Simulation summary

With HSE06 on r2SCAN geometries, we obtain for an O atom (bonded to 1 In and 2 Ga; 2.83 Å from the defect) at interstitial H (charge +1; as a hydroxyl; nearest metals In at 2.7 Å, Ga at 2.7 Å, In at 2.7 Å, Ga at 2.8 Å and In at 2.9 Å) in amorphous In-Ga oxide (In:Ga = 1:1) (remark: such values missed their lab check; a learned potential made the glass; includes a lasting rearrangement of the glass) a quadrupole coupling C_Q of ¹⁷O of 6.89 MHz.

With r2SCAN-D4//ωB97X-D3(BJ), we obtain for dissociative electron ionisation of an isolated Mo(PF₃)₄ molecule into Mo(PF₃)₃⁺, neutral PF₃ and 2 outgoing electrons (remark: not checked against measurements) a thermochemical threshold energy at 0 K of 9.67 eV.